Relaxed structures from a DFT study of Si2H6 adsorbed on Si-terminated tetragonal MoSi2(112) precovered with 5.6 I per nm²

They can include metastable forms and reference structures, such as a clean host or a free molecule. Learned potentials proposed many of the starting structures, and made any amorphous part.

A slab (H6I7Mo24Si62), relaxed in rev-vdW-DF2 with the first 48 atoms held:
99
Lattice="12.8556 0 0 -3.222 9.6417 0 0 0 30" pbc="T T F"
Si 3.178 3.18 6
Si 9.606 3.18 6
Si -0.039 6.394 6
Si 6.389 6.394 6
Si 3.172 9.608 6
Si 9.6 9.608 6
Si 5.609 2.397 6.673
Si 12.036 2.397 6.673
Si 2.392 5.611 6.673
Si 8.82 5.611 6.673
Si -0.825 8.825 6.673
Si 5.603 8.825 6.673
Mo 1.581 1.583 7.321
Mo 8.009 1.583 7.321
Mo 4.793 4.797 7.321
Mo 11.22 4.797 7.321
Mo 1.576 8.011 7.321
Mo 8.004 8.011 7.321
Si 3.982 0.769 7.968
Si 10.41 0.769 7.968
Si 0.765 3.983 7.968
Si 7.193 3.983 7.968
Si 3.977 7.197 7.968
Si 10.404 7.197 7.968
Si 3.196 3.199 8.641
Si 9.624 3.199 8.641
Si -0.02 6.413 8.641
Si 6.407 6.413 8.641
Si 3.191 9.627 8.641
Si 9.619 9.627 8.641
Mo 5.597 2.385 9.289
Mo 12.024 2.385 9.289
Mo 2.38 5.599 9.289
Mo 8.808 5.599 9.289
Mo -0.836 8.813 9.289
Mo 5.591 8.813 9.289
Si 1.57 1.571 9.937
Si 7.997 1.571 9.937
Si 4.781 4.785 9.937
Si 11.209 4.785 9.937
Si 1.564 7.999 9.937
Si 7.992 7.999 9.937
Si 4 0.787 10.609
Si 10.428 0.787 10.609
Si 0.784 4.001 10.609
Si 7.212 4.001 10.609
Si 3.995 7.215 10.609
Si 10.423 7.215 10.609
Mo 3.197 3.201 11.24
Mo 9.616 3.192 11.233
Mo 6.407 6.406 11.244
Mo 9.62 9.605 11.249
Mo -0.04 6.412 11.263
Mo 3.201 9.625 11.26
Si 5.617 2.393 11.867
Si 12.005 2.406 11.891
Si 2.414 5.616 11.859
Si 8.764 5.656 11.857
Si -0.829 8.826 11.868
Si 5.618 8.829 11.879
Si -1.531 4.75 12.638
Si 1.597 1.575 12.739
Si 8.045 1.603 12.65
Si 4.791 4.783 12.749
Si 1.598 8.004 12.78
Si 7.989 7.992 12.766
Mo 4.015 0.798 13.108
Mo 0.829 4.01 13.127
Mo 4.013 7.218 13.122
Mo 10.458 0.789 13.163
Mo 7.206 3.982 13.154
Mo -2.394 7.257 13.244
Si 3.186 3.151 13.833
Si 9.639 9.579 13.804
Si 0.02 6.341 13.851
Si 6.386 6.298 13.876
Si 3.208 9.606 13.854
Si 9.388 4.962 14.051
Si -0.458 2.232 14.474
Si 5.6 2.429 14.48
Si 9.34 2.657 14.481
Si 2.528 5.606 14.465
Si -0.489 8.738 14.459
Si 5.81 8.672 14.473
I 9.704 6.593 15.992
I -0.051 2.16 16.933
I 5.126 2.568 16.939
I 8.931 2.661 16.942
I 2.484 5.702 16.949
I -0.327 8.807 16.946
I 5.892 8.396 16.964
H 7.107 5.357 17.959
Si 7.123 5.436 19.447
H 4.279 6.851 19.848
H 4.126 4.43 19.899
H 7.933 6.626 19.853
H 7.787 4.209 19.987
Si 4.952 5.604 20.318
H 5.009 5.63 21.811

A slab (H6I7Mo24Si62), relaxed in rev-vdW-DF2 with the first 48 atoms held:
99
Lattice="12.8556 0 0 -3.222 9.6417 0 0 0 30" pbc="T T F"
Si 3.178 3.18 6
Si 9.606 3.18 6
Si -0.039 6.394 6
Si 6.389 6.394 6
Si 3.172 9.608 6
Si 9.6 9.608 6
Si 5.609 2.397 6.673
Si 12.036 2.397 6.673
Si 2.392 5.611 6.673
Si 8.82 5.611 6.673
Si -0.825 8.825 6.673
Si 5.603 8.825 6.673
Mo 1.581 1.583 7.321
Mo 8.009 1.583 7.321
Mo 4.793 4.797 7.321
Mo 11.22 4.797 7.321
Mo 1.576 8.011 7.321
Mo 8.004 8.011 7.321
Si 3.982 0.769 7.968
Si 10.41 0.769 7.968
Si 0.765 3.983 7.968
Si 7.193 3.983 7.968
Si 3.977 7.197 7.968
Si 10.404 7.197 7.968
Si 3.196 3.199 8.641
Si 9.624 3.199 8.641
Si -0.02 6.413 8.641
Si 6.407 6.413 8.641
Si 3.191 9.627 8.641
Si 9.619 9.627 8.641
Mo 5.597 2.385 9.289
Mo 12.024 2.385 9.289
Mo 2.38 5.599 9.289
Mo 8.808 5.599 9.289
Mo -0.836 8.813 9.289
Mo 5.591 8.813 9.289
Si 1.57 1.571 9.937
Si 7.997 1.571 9.937
Si 4.781 4.785 9.937
Si 11.209 4.785 9.937
Si 1.564 7.999 9.937
Si 7.992 7.999 9.937
Si 4 0.787 10.609
Si 10.428 0.787 10.609
Si 0.784 4.001 10.609
Si 7.212 4.001 10.609
Si 3.995 7.215 10.609
Si 10.423 7.215 10.609
Mo 3.186 9.619 11.242
Mo 9.616 9.63 11.25
Mo 3.198 3.199 11.261
Mo 9.627 3.204 11.253
Mo -0.014 6.403 11.296
Mo 6.401 6.403 11.256
Si 5.615 2.394 11.873
Si 12.039 2.412 11.869
Si 8.826 5.608 11.863
Si -0.818 8.844 11.866
Si 5.601 8.837 11.857
Si 2.382 5.6 11.985
Si 4.857 4.769 12.588
Si 1.569 1.592 12.697
Si 1.628 8.042 12.717
Si 7.977 8.004 12.731
Si 8.005 1.56 12.75
Si 11.209 4.8 12.767
Mo 4.016 0.822 13.139
Mo 10.432 0.792 13.12
Mo 7.239 3.998 13.138
Mo 4.06 7.227 13.146
Mo 10.382 7.242 13.113
Mo 0.77 3.94 13.178
Si 9.609 3.148 13.839
Si -0.186 6.73 13.808
Si 9.56 9.588 13.828
Si 3.175 3.147 13.86
Si 6.423 6.34 13.852
Si 3.215 9.529 13.852
Si 5.921 2.208 14.482
Si -0.776 2.329 14.479
Si 8.922 5.616 14.473
Si 5.845 8.739 14.464
Si -0.962 9.116 14.493
Si 3.57 5.386 14.718
I 0.693 5.349 15.733
I 6.257 1.742 16.932
I 6.073 8.675 16.941
I 12.002 2.201 16.988
I 9.038 5.527 16.965
I -0.946 9.041 16.99
I 4.349 5.047 17.065
H 2.368 7.875 17.532
Si 2.232 7.773 19.015
H 1.393 4.679 19.147
H -0.531 6.145 19.078
H 1.654 9.049 19.536
Si 0.845 5.981 19.64
H 3.589 7.587 19.614
H 0.745 5.917 21.13

A slab (H6I7Mo24Si62), relaxed in rev-vdW-DF2 with the first 48 atoms held:
99
Lattice="12.8556 0 0 -3.222 9.6417 0 0 0 30" pbc="T T F"
Si 3.178 3.18 6
Si 9.606 3.18 6
Si -0.039 6.394 6
Si 6.389 6.394 6
Si 3.172 9.608 6
Si 9.6 9.608 6
Si 5.609 2.397 6.673
Si 12.036 2.397 6.673
Si 2.392 5.611 6.673
Si 8.82 5.611 6.673
Si -0.825 8.825 6.673
Si 5.603 8.825 6.673
Mo 1.581 1.583 7.321
Mo 8.009 1.583 7.321
Mo 4.793 4.797 7.321
Mo 11.22 4.797 7.321
Mo 1.576 8.011 7.321
Mo 8.004 8.011 7.321
Si 3.982 0.769 7.968
Si 10.41 0.769 7.968
Si 0.765 3.983 7.968
Si 7.193 3.983 7.968
Si 3.977 7.197 7.968
Si 10.404 7.197 7.968
Si 3.196 3.199 8.641
Si 9.624 3.199 8.641
Si -0.02 6.413 8.641
Si 6.407 6.413 8.641
Si 3.191 9.627 8.641
Si 9.619 9.627 8.641
Mo 5.597 2.385 9.289
Mo 12.024 2.385 9.289
Mo 2.38 5.599 9.289
Mo 8.808 5.599 9.289
Mo -0.836 8.813 9.289
Mo 5.591 8.813 9.289
Si 1.57 1.571 9.937
Si 7.997 1.571 9.937
Si 4.781 4.785 9.937
Si 11.209 4.785 9.937
Si 1.564 7.999 9.937
Si 7.992 7.999 9.937
Si 4 0.787 10.609
Si 10.428 0.787 10.609
Si 0.784 4.001 10.609
Si 7.212 4.001 10.609
Si 3.995 7.215 10.609
Si 10.423 7.215 10.609
Mo 9.625 3.178 11.249
Mo -0.019 6.415 11.24
Mo 6.4 6.406 11.234
Mo 3.19 9.62 11.244
Mo 3.207 3.197 11.259
Mo 9.6 9.626 11.263
Si 5.623 2.401 11.88
Si 12.032 2.398 11.869
Si 2.4 5.607 11.867
Si 8.789 5.62 11.892
Si -0.802 8.83 11.86
Si 5.546 8.871 11.856
Si 4.828 4.816 12.649
Si 8.111 7.964 12.635
Si 11.236 4.789 12.738
Si 1.574 7.997 12.749
Si 1.604 1.576 12.78
Si 7.994 1.565 12.765
Mo 4.018 0.791 13.123
Mo 0.798 4.011 13.108
Mo -2.386 7.223 13.129
Mo 10.468 0.829 13.24
Mo 7.24 4.004 13.165
Mo 3.989 7.195 13.154
Si 9.645 3.151 13.804
Si -0.029 6.364 13.833
Si 3.213 3.178 13.854
Si 3.17 9.511 13.876
Si 9.66 9.555 13.852
Si 6.176 8.168 14.042
Si 5.818 2.243 14.473
Si -0.483 2.309 14.459
Si 9.185 5.444 14.477
Si 2.386 5.639 14.48
Si 6.119 5.868 14.489
Si -0.682 8.815 14.469
I 9.717 0.161 15.978
I -0.332 2.366 16.948
I 9.585 5.356 16.937
I 1.918 5.761 16.937
I 5.907 1.975 16.963
I 5.719 5.893 16.957
I -0.722 8.911 16.955
H 3.813 8.53 18.016
H 9.037 1.759 19.124
H 7.137 9.386 19.365
Si 4.004 8.784 19.471
Si 9.135 0.455 19.849
H 2.793 9.48 20.004
H 4.148 7.472 20.174
H 9.297 0.732 21.308

A slab (H6I7Mo24Si62), relaxed in rev-vdW-DF2 with the first 48 atoms held:
99
Lattice="12.8556 0 0 -3.222 9.6417 0 0 0 30" pbc="T T F"
Si 3.178 3.18 6
Si 9.606 3.18 6
Si -0.039 6.394 6
Si 6.389 6.394 6
Si 3.172 9.608 6
Si 9.6 9.608 6
Si 5.609 2.397 6.673
Si 12.036 2.397 6.673
Si 2.392 5.611 6.673
Si 8.82 5.611 6.673
Si -0.825 8.825 6.673
Si 5.603 8.825 6.673
Mo 1.581 1.583 7.321
Mo 8.009 1.583 7.321
Mo 4.793 4.797 7.321
Mo 11.22 4.797 7.321
Mo 1.576 8.011 7.321
Mo 8.004 8.011 7.321
Si 3.982 0.769 7.968
Si 10.41 0.769 7.968
Si 0.765 3.983 7.968
Si 7.193 3.983 7.968
Si 3.977 7.197 7.968
Si 10.404 7.197 7.968
Si 3.196 3.199 8.641
Si 9.624 3.199 8.641
Si -0.02 6.413 8.641
Si 6.407 6.413 8.641
Si 3.191 9.627 8.641
Si 9.619 9.627 8.641
Mo 5.597 2.385 9.289
Mo 12.024 2.385 9.289
Mo 2.38 5.599 9.289
Mo 8.808 5.599 9.289
Mo -0.836 8.813 9.289
Mo 5.591 8.813 9.289
Si 1.57 1.571 9.937
Si 7.997 1.571 9.937
Si 4.781 4.785 9.937
Si 11.209 4.785 9.937
Si 1.564 7.999 9.937
Si 7.992 7.999 9.937
Si 4 0.787 10.609
Si 10.428 0.787 10.609
Si 0.784 4.001 10.609
Si 7.212 4.001 10.609
Si 3.995 7.215 10.609
Si 10.423 7.215 10.609
Mo 3.186 9.619 11.242
Mo 9.617 9.631 11.25
Mo 3.197 3.198 11.261
Mo 9.628 3.204 11.253
Mo -0.014 6.403 11.294
Mo 6.401 6.403 11.255
Si 5.614 2.394 11.873
Si 12.039 2.413 11.869
Si 8.826 5.608 11.863
Si -0.817 8.844 11.866
Si 5.602 8.837 11.856
Si 2.382 5.6 11.984
Si 4.856 4.768 12.589
Si 1.569 1.592 12.698
Si 1.627 8.041 12.719
Si 7.977 8.004 12.731
Si 8.005 1.56 12.75
Si 11.209 4.799 12.767
Mo 4.015 0.821 13.139
Mo 10.433 0.792 13.12
Mo 7.239 3.998 13.137
Mo 4.06 7.227 13.145
Mo 10.383 7.242 13.113
Mo 0.77 3.942 13.18
Si 9.609 3.148 13.84
Si -0.186 6.719 13.806
Si 9.561 9.587 13.829
Si 3.176 3.145 13.86
Si 6.422 6.339 13.851
Si 3.215 9.529 13.852
Si 5.924 2.207 14.483
Si -0.771 2.326 14.479
Si 8.92 5.616 14.474
Si 5.844 8.737 14.458
Si -0.959 9.108 14.492
Si 3.556 5.386 14.713
I 0.694 5.356 15.744
I 6.281 1.767 16.936
I 6.096 8.682 16.933
I 12.013 2.188 16.988
I 9.02 5.525 16.965
I -0.921 9.021 16.986
I 4.331 5.056 17.064
H 2.537 8.029 17.587
Si 2.262 7.789 19.033
H 1.544 6.484 19.174
H 1.365 8.872 19.542
H 5.179 6.729 19.923
H 4.907 9.121 20.208
Si 4.22 7.799 20.328
H 3.858 7.588 21.763

A slab (H6I7Mo24Si62), relaxed in rev-vdW-DF2 with the first 48 atoms held:
99
Lattice="12.8556 0 0 -3.222 9.6417 0 0 0 30" pbc="T T F"
Si 3.178 3.18 6
Si 9.606 3.18 6
Si -0.039 6.394 6
Si 6.389 6.394 6
Si 3.172 9.608 6
Si 9.6 9.608 6
Si 5.609 2.397 6.673
Si 12.036 2.397 6.673
Si 2.392 5.611 6.673
Si 8.82 5.611 6.673
Si -0.825 8.825 6.673
Si 5.603 8.825 6.673
Mo 1.581 1.583 7.321
Mo 8.009 1.583 7.321
Mo 4.793 4.797 7.321
Mo 11.22 4.797 7.321
Mo 1.576 8.011 7.321
Mo 8.004 8.011 7.321
Si 3.982 0.769 7.968
Si 10.41 0.769 7.968
Si 0.765 3.983 7.968
Si 7.193 3.983 7.968
Si 3.977 7.197 7.968
Si 10.404 7.197 7.968
Si 3.196 3.199 8.641
Si 9.624 3.199 8.641
Si -0.02 6.413 8.641
Si 6.407 6.413 8.641
Si 3.191 9.627 8.641
Si 9.619 9.627 8.641
Mo 5.597 2.385 9.289
Mo 12.024 2.385 9.289
Mo 2.38 5.599 9.289
Mo 8.808 5.599 9.289
Mo -0.836 8.813 9.289
Mo 5.591 8.813 9.289
Si 1.57 1.571 9.937
Si 7.997 1.571 9.937
Si 4.781 4.785 9.937
Si 11.209 4.785 9.937
Si 1.564 7.999 9.937
Si 7.992 7.999 9.937
Si 4 0.787 10.609
Si 10.428 0.787 10.609
Si 0.784 4.001 10.609
Si 7.212 4.001 10.609
Si 3.995 7.215 10.609
Si 10.423 7.215 10.609
Mo 9.617 3.191 11.23
Mo 6.407 6.399 11.241
Mo 3.174 3.208 11.264
Mo -0.028 6.392 11.282
Mo 3.196 9.623 11.258
Mo 9.621 9.616 11.266
Si 11.989 2.42 11.845
Si 5.622 2.391 11.865
Si 2.404 5.618 11.86
Si 8.766 5.653 11.853
Si -0.825 8.829 11.873
Si 5.616 8.819 11.863
Si 8.034 1.592 12.635
Si 1.611 1.573 12.732
Si -1.523 4.751 12.65
Si 4.815 4.79 12.722
Si 1.625 8.017 12.77
Si 7.979 7.973 12.773
Mo 4.021 0.801 13.115
Mo 10.434 0.78 13.144
Mo 4.032 7.223 13.109
Mo 7.209 3.975 13.155
Mo -2.389 7.242 13.232
Mo 0.833 4.026 13.274
Si 3.248 3.143 13.844
Si 0.041 6.395 13.845
Si 9.662 9.51 13.822
Si 6.406 6.294 13.885
Si 3.225 9.597 13.86
Si 9.39 4.945 14.044
Si -0.588 2.083 14.252
Si 5.672 2.384 14.486
Si 9.319 2.646 14.472
Si 2.736 5.551 14.451
Si -0.456 8.729 14.465
Si 5.829 8.654 14.461
I 9.756 6.543 15.997
I 0.243 3.416 16.184
I 2.731 5.893 16.938
I 5.297 2.511 16.965
I 9.189 2.604 16.98
I 6.011 8.377 16.953
I -0.497 8.971 16.959
H 7.231 5.297 17.924
Si 7.306 5.449 19.404
H 8.139 6.652 19.721
H 4.491 6.911 19.865
H 7.982 4.246 19.981
H 4.32 4.495 19.992
Si 5.171 5.671 20.347
H 5.279 5.742 21.836

A slab (H6I7Mo24Si62), relaxed in rev-vdW-DF2 with the first 48 atoms held:
99
Lattice="12.8556 0 0 -3.222 9.6417 0 0 0 30" pbc="T T F"
Si 3.178 3.18 6
Si 9.606 3.18 6
Si -0.039 6.394 6
Si 6.389 6.394 6
Si 3.172 9.608 6
Si 9.6 9.608 6
Si 5.609 2.397 6.672
Si 12.036 2.397 6.672
Si 2.392 5.611 6.672
Si 8.82 5.611 6.672
Si -0.825 8.824 6.672
Si 5.603 8.824 6.672
Mo 1.581 1.583 7.32
Mo 8.009 1.583 7.32
Mo 4.793 4.797 7.32
Mo 11.22 4.797 7.32
Mo 1.576 8.01 7.32
Mo 8.004 8.01 7.32
Si 3.982 0.769 7.968
Si 10.41 0.769 7.968
Si 0.765 3.983 7.968
Si 7.193 3.983 7.968
Si 3.977 7.197 7.968
Si 10.404 7.197 7.968
Si 3.196 3.199 8.641
Si 9.624 3.199 8.641
Si -0.02 6.413 8.641
Si 6.407 6.413 8.641
Si 3.191 9.627 8.641
Si 9.619 9.627 8.641
Mo 5.597 2.385 9.289
Mo 12.024 2.385 9.289
Mo 2.38 5.599 9.289
Mo 8.808 5.599 9.289
Mo -0.836 8.813 9.289
Mo 5.591 8.813 9.289
Si 1.57 1.571 9.937
Si 7.997 1.571 9.937
Si 4.781 4.785 9.937
Si 11.209 4.785 9.937
Si 1.564 7.999 9.937
Si 7.992 7.999 9.937
Si 4 0.787 10.609
Si 10.428 0.787 10.609
Si 0.784 4.001 10.609
Si 7.212 4.001 10.609
Si 3.995 7.215 10.609
Si 10.423 7.215 10.609
Mo 3.186 9.619 11.242
Mo 9.617 9.631 11.25
Mo 3.197 3.199 11.261
Mo 9.628 3.204 11.253
Mo -0.014 6.403 11.294
Mo 6.401 6.403 11.255
Si 5.615 2.394 11.873
Si 12.039 2.413 11.869
Si 8.826 5.608 11.863
Si -0.817 8.844 11.866
Si 5.601 8.837 11.857
Si 2.382 5.6 11.984
Si 4.856 4.769 12.59
Si 1.569 1.592 12.698
Si 1.627 8.041 12.719
Si 7.978 8.004 12.731
Si 8.005 1.56 12.75
Si 11.209 4.799 12.766
Mo 4.016 0.821 13.139
Mo 10.433 0.792 13.12
Mo 7.239 3.999 13.137
Mo 4.06 7.227 13.145
Mo 10.383 7.242 13.113
Mo 0.77 3.942 13.18
Si 9.61 3.148 13.84
Si -0.186 6.719 13.806
Si 9.561 9.587 13.829
Si 3.176 3.145 13.859
Si 6.423 6.339 13.851
Si 3.216 9.529 13.852
Si 5.925 2.207 14.482
Si -0.771 2.326 14.479
Si 8.922 5.615 14.473
Si 5.846 8.736 14.459
Si -0.958 9.108 14.492
Si 3.556 5.386 14.714
I 0.694 5.356 15.744
I 6.287 1.768 16.935
I 6.095 8.677 16.934
I 12.011 2.187 16.988
I 9.023 5.526 16.965
I -0.917 9.022 16.986
I 4.328 5.052 17.065
H 2.551 8.034 17.596
Si 2.269 7.801 19.042
H 1.536 6.504 19.186
H 1.381 8.896 19.544
H 5.17 6.71 19.944
H 4.928 9.109 20.212
Si 4.224 7.796 20.34
H 3.858 7.601 21.776
